First-principles data

RuSi (space group Pm-3m), in tension along [110], other stresses relaxed by r²SCAN -> length of the most stretched Ru–Si bond at 0% tensile strain 2.523 Å, length of the most stretched Ru–Si bond at 1% tensile strain 2.539 Å, length of the most stretched Ru–Si bond at 2.5% tensile strain 2.563 Å, length of the most stretched Ru–Si bond at 5% tensile strain 2.604 Å